DFT results

RPA@r2SCAN run on Co2VSi3 (R3m, no. 160) finished: enthalpy of formation = -0.33 eV atom⁻¹